HSE06 gives V_O with added H near the a-SiO₂/a-InGaZnO₄ interface (0.1 Å into the amorphous SiO2 from interface 2) (remark: one site in one model) a net spin magnetic moment in charge state 0 of 1 μB, a H–Si bond length, the shortest bond of the H atom, in charge state 0 of 1.492 Å, a partial charge of the hydrogen atom from intrinsic atomic orbitals, charge state 0 of -0.23 e and a max. Hirshfeld spin per atom (In, q = 0) of 0.39 μB.

r2SCAN predicts that an O atom (bonded to 1 In, 1 Ga and 2 Zn; 3.41 Å from the defect) at an O vacancy with one H 2.3 Å away (charge -1; as H on metal; the missing O was bonded to 2 In and 1 Zn; the metals nearest to the vacant site are In at 1.6 Å, In at 1.8 Å, Zn at 2.3 Å, Zn at 2.8 Å and Zn at 3.3 Å) in amorphous indium gallium zinc oxide with an atomic ratio of In:Ga:Zn = 2:1:2 (remark: not checked against measurements; a learned potential made the glass; metals trap two of the electrons, and in HSE06 such forms are almost never as stable as charge +1; without the cell's charged background, about 0.2 eV higher per unit of positive charge; with the core hole its sign may differ) has an initial-state O 1s core-level shift (CLS) from the mean O binding energy in the defect-free film of 0.15 eV and an O 1s binding energy shift in the initial-state approximation, relative to the same atom without the defect of -0.26 eV.

RPBE//r²SCAN+rVV10 gives the reaction 1/2 H2(g) → H(surface) on H-covered Nb(110) at a coverage of 1.1 H atoms/nm², starting from the clean surface (0.92 nm² cell) (remark: r2SCAN+rVV10 missed its lab check) a mean energy of reaction for building up this coverage from zero of -0.81 eV.

r²SCAN+rVV10 predicts that a shorted capacitor of polar (Pca21) Hf0.5Zr0.5O2 (001) between Ti-ended TiN(111) electrodes (8 cation planes thick, ordered alloy, rock-salt TiN strained to fit the film, abrupt single-domain model, polarization counted from cubic fluorite, with 1/2 H added for each outermost cation at its top interface, polarized away from the top interface) (remark: not checked against measurements; the film became distorted at an interface; the reference film became distorted at an interface) has a top-contact Schottky barrier for electrons minus that of the stoichiometric contact of 0.08 eV.

harmonic transition-state theory on r²SCAN+rVV10//rev-vdW-DF2 gives the reaction Ni(tmeda)Cl2* + Al(CH3)2* → Ni(tmeda)Cl* + Al(CH3)2Cl* on Ni(111) (tmeda: tetramethylethylenediamine) (remark: the same calculation in rev-vdW-DF2 missed its lab check on barriers; the path may rise further; only an estimate, as no saddle converged) a log10 of the forward rate constant in s⁻¹ at 200 °C, per site at unit coverages of 13.0, a log10 of the forward rate constant in s⁻¹ at 300 °C, per site at unit coverages of 13.1 and a log10 of the forward rate constant in s⁻¹ at 400 °C, per site at unit coverages of 13.1.

G0W0@ωB97X-D3(BJ)//ωB97X-D3(BJ) gives gaseous As(O)H (name: hydridooxoarsenic) (remark: not checked against measurements) a vertical ionization energy from occupied level 6 (counted from the HOMO, degenerate levels as one) of 29.5 eV.

LAK on r²SCAN geometries gives an O atom (bonded to 1 Ga and 2 Zn; 3.33 Å from the defect) at an O vacancy holding one H (charge -1; as H on metal; the missing O was bonded to 2 Ga and 1 Zn; nearest metals Ga at 1.4 Å, Ga at 2.0 Å, Zn at 2.0 Å, Ga at 3.3 Å and Ga at 3.5 Å) in Ga-Zn-O in the amorphous phase (Ga:Zn at. ratio 1:1) (remark: such values missed their lab check; a learned potential made the glass; metals trap two of the electrons; includes a lasting rearrangement of the glass) a ¹⁷O quadrupolar coupling constant C_Q of 4.93 MHz.

DD-r²SCAN predicts that C on the O site in α-aluminum(III) oxide (net spin 0 μB at charge +2 and 1 μB at charge +1) (remark: it has rearranged away from the named sites; a lower electronic state was found; one charge is never the lowest (negative U); such values missed their lab check) has a reorganization energy in charge state +2, from the optimized geometry of charge state +1 of 2.37 eV, a Huang–Rhys factor in charge state +2, starting from the geometry of charge state +1 of 32, an effective vibrational quantum ħΩ at charge +2 along the generalized coordinate Q between charge states +2 and +1 of 69 meV, a reorganization energy in charge state +1, from the optimized geometry of charge state +2 of 4.79 eV, a Huang–Rhys factor in charge state +1, starting from the geometry of charge state +2 of 83 and an effective vibrational quantum ħΩ at charge +1 along the generalized coordinate Q between charge states +2 and +1 of 55 meV.

r2SCAN gives N on the O site neighboring an In vacancy in InGaZnO₄ (indium gallium zinc oxide) [No. 10] (Ga and Zn ordered in rows, charge +1, C1 symmetry, local vibrational mode: the highest of 3 found about its light atoms) (remark: its lab check passed, but had no case like this; the defect has a further local mode, which wasn't calculated) an isotopic shift in harmonic frequency on replacing the defect's ¹⁴N with ¹⁵N of -20.8 cm-1.

r2SCAN predicts that P on As's site at the Ga core of the perfect 60° dislocation in GaAs [F-43m] (Burgers vector 1/2⟨110⟩, line along ⟨110⟩, glide plane (111), core structure: glide set, with a 5/7 ring and a single period, one defect per 16.0 Å of line) has a nearest-neighbour distance of P in the bulk, charge state 0 of 2.39 Å, a net charge on the phosphorus atom from Löwdin population analysis, for the bulk defect with total charge 0 of -0.07 e and a relaxation volume in the bulk, charge state 0 of -5.4 Å^3.

LAK with a full core hole on r²SCAN geometries predicts that an O atom (neighbours Ga at 1.83 Å (which has 4 O), Zn at 1.95 Å (4 O), In at 2.08 Å (5 O)) in amorphous indium gallium zinc oxide with an atomic ratio of In:Ga:Zn = 3:1:1 (defect-free, quenched sample 8, 1 eV broadening, energy scale calibrated to ZnO's measured peak) (remark: not checked against measurements; a learned potential made the glass) has an oxygen K-edge photoabsorption cross section at peak 1 of 4 of 0.90 Mb, an absolute height of the 2nd of 4 peaks in the oxygen K-edge absorption spectrum of 1.05 Mb, a peak absorption cross section σ_peak at the oxygen K edge (3rd peak out of 4) of 0.53 Mb and an O K-edge absorption cross section at the 4th of 4 peaks of 0.45 Mb.

ωB97M-V/SMD//B3LYP-D4 gives the first transition state in aqueous cleavage of the Si-Ge bond of Si(GeH₃)₂(OH)-GeH₃ (cluster model of SiGe) by OH⁻ with N(CH₃)₄⁺ (3 further explicit waters, etchant at 1 mol/L, its parts already together, associative path; at this point: Si-O forms) a Wiberg bond index of the Si–Ge bond to the leaving group of 0.93, a partial charge on the central Si from IAO population analysis of 0.70 e, an IAO partial charge of the leaving germanium atom of 0.20 e and a Wiberg bond index of the forming Si–O bond of 0.11.